Computed values

At the r²SCAN level, Co2Al5 in P6_3/mmc, No. 194 shows a shear elastic modulus of 95 GPa and a Young's modulus of 231 GPa.
According to r²SCAN, platinum monosulfide in P4_2/mmc, No. 131 has an energy to release solid elemental sulfur of 1.09 eV per S atom and a mass of sulfur liberated in step 1 relative to initial sample mass of 14.1 %.
According to r2SCAN, at 300 K with vibrations, NaHgPO4 in Cmcm, No. 63 has a vibrationally corrected r²SCAN volume at 300 K of 12.95 A^3/atom.
According to GW (G0W0 from r2SCAN), Pd2SeI2 in I4_1/amd, No. 141 (start: r²SCAN) has a calculated band gap E_g of 1.5 eV.
According to r²SCAN, NbV2P in P4_2/n, No. 86 has a formation energy of -0.7 eV atom⁻¹.
According to r²SCAN, Ge2Te3 in P-31m has a formation energy of 0.0 eV atom⁻¹.
At the r²SCAN level, tetrafluorosilane in I-43m, No. 217 shows a formation energy of -3.4 eV atom⁻¹.
According to r²SCAN, NaAgAl2Se4 in I-4, No. 82 has a shear elastic modulus of 14 GPa and a Young's modulus of 38 GPa.
According to r²SCAN, ordered K0.5Li0.5F in C2/c, No. 15 has a magnetization M of 0.0 Bohr magnetons per atom.
At the r2SCAN+rVV10 level, alpha-AgGaO2 in R-3m shows a magnetization M of 0.0 Bohr magnetons per atom.
According to HSE06, Ag2MnSiSe4 in Pc, No. 7 has a magnetization M of 0.0 Bohr magnetons per atom.
According to r²SCAN, ZrMoN2 in P63/mmc has a formation energy of -0.9 eV atom⁻¹.
According to r²SCAN, sodium hexafluoroarsenate(V) in Fm-3m, No. 225 has a B_0 of 26 GPa.
At the r²SCAN level, Be2Si2AsP3 in C2, No. 5 shows a B_0 of 96 GPa.
According to r²SCAN, FeCo8 in I4/mmm has a shear elastic modulus of 82 GPa and a Young's modulus of 216 GPa.
According to r2SCAN+rVV10, ZrTa2Se6 in C2/m has a magnetization M of 0.0 Bohr magnetons per atom.
According to r²SCAN, Ta3Pd7Au2 in I4/mmm has a B_0 of 225 GPa.
At the r²SCAN level, ScAgGe in P-62m, No. 189 shows a theoretical density of 6.79 g/cm^3, an E_compound − E_competing phases of -7 meV/atom, a cohesive energy of 4.19 eV atom⁻¹ and a total DOS at the Fermi energy of 0.15 per eV per atom.
At the HSE06 level, AcGaO3 in R-3c, No. 167 shows a calculated minimum direct energy gap of 4.98 eV.
According to r²SCAN, Y2GaS in Cmcm, No. 63 has a formation energy of -1.5 eV atom⁻¹.
According to r²SCAN, Nd3P2Te in P-3m1, No. 164 has a shear elastic modulus of 48 GPa and a Young's modulus of 119 GPa.
At the the RPA on the bulk modulus (on r2SCAN's orbitals) level, wurtzite InN in P63mc shows a random phase approximation (RPA) bulk modulus B of 141 GPa. When InN (P63mc) is measured, the bulk modulus is 125.5 GPa (wurtzite, X-ray diffraction).
According to HSE06, BaHo2Te4 in Pnma, No. 62 (remark: 4f levels left out) has a calculated band gap E_g of 1.3 eV.
According to the RPA on formation and cohesion (on r2SCAN's orbitals), LaAu in Pm-3m, No. 221 has a RPA formation energy of -0.693 eV atom⁻¹.